With r2SCAN+SOC, we obtain for Sr substituting for La (Sr_La) in LaGa2Al2 (I4/mmm) (1 out of 9) a substitution energy of 0.68 eV.